First-principles data

According to r2SCAN, ZnZrO3 (#167) has an electrons per atom (filled shells, Zn 3d) of 9.9, a band centre from the valence band top (filled shells, Zn 3d) of -4.54 eV, an electrons per atom (filled shells, Zr 4d) of 1.7, a band centre from the valence band top (filled shells, Zr 4d) of -3.05 eV, an electrons per atom (filled shells, O 2p) of 5.1 and a band centre from the valence band top (filled shells, O 2p) of -2.00 eV.

According to r2SCAN+U, Li4Cu3Cr3Sb2O16 (#8) has an electrons per atom (filled shells, Cu 3d) of 9.0, a band centre from the Fermi level (filled shells, Cu 3d) of -5.02 eV, an electrons per atom (filled shells, Cr 3d) of 4.0, a band centre from the Fermi level (filled shells, Cr 3d) of -2.68 eV, an electrons per atom (filled shells, Sb 5s) of 0.7 and a band centre from the Fermi level (filled shells, Sb 5s) of -9.09 eV.

At the r2SCAN+rVV10 level, C14H18N2O5Zn (#15) shows an electrons per atom (filled shells, C 2p) of 2.8, a band centre from the valence band top (filled shells, C 2p) of -5.49 eV, an electrons per atom (filled shells, O 2p) of 4.8 and a band centre from the valence band top (filled shells, O 2p) of -3.88 eV.

At the r2SCAN level, NpSiH (#63) shows an electrons per atom (filled shells, Np 6d) of 2.4, a band centre from the Fermi level (filled shells, Np 6d) of -3.68 eV, an electrons per atom (filled shells, Np 5f) of 4.1, a band centre from the Fermi level (filled shells, Np 5f) of -1.11 eV, an electrons per atom (filled shells, Si 3p) of 2.7 and a band centre from the Fermi level (filled shells, Si 3p) of -3.28 eV.

At the r2SCAN level, Ca3Pt4Ge4 (Immm) shows an electrons per atom (filled shells, Pt 5d) of 9.1, a band centre from the Fermi level (filled shells, Pt 5d) of -3.44 eV, an electrons per atom (filled shells, Ge 4s) of 1.6, a band centre from the Fermi level (filled shells, Ge 4s) of -8.90 eV, an electrons per atom (filled shells, Ge 4p) of 3.2 and a band centre from the Fermi level (filled shells, Ge 4p) of -3.23 eV.

According to r2SCAN+U, Cd3NpO6 (#148) has an electrons per atom (filled shells, Cd 4d) of 9.9, a band centre from the valence band top (filled shells, Cd 4d) of -6.38 eV, an electrons per atom (filled shells, Np 6d) of 1.7, a band centre from the valence band top (filled shells, Np 6d) of -3.39 eV, an electrons per atom (filled shells, Np 5f) of 3.6 and a band centre from the valence band top (filled shells, Np 5f) of -1.31 eV.

At the r2SCAN+rVV10 level, BaLa2Te4 (#62) shows an electrons per atom (filled shells, Ba 5p) of 6.0, a band centre from the valence band top (filled shells, Ba 5p) of -13.18 eV, an electrons per atom (filled shells, La 5d) of 1.9, an electrons per atom (filled shells, La 4f) of 0.2, a band centre from the valence band top (filled shells, La 4f) of -1.14 eV and an electrons per atom (filled shells, Te 5s) of 1.7.

At the r2SCAN level, Nb6MoNi (I4/mmm) shows an electrons per atom (filled shells, Nb 4d) of 4.2, a band centre from the Fermi level (filled shells, Nb 4d) of -2.07 eV, an electrons per atom (filled shells, Mo 4d) of 5.4, a band centre from the Fermi level (filled shells, Mo 4d) of -2.17 eV, an electrons per atom (filled shells, Ni 3d) of 8.7 and a band centre from the Fermi level (filled shells, Ni 3d) of -2.25 eV.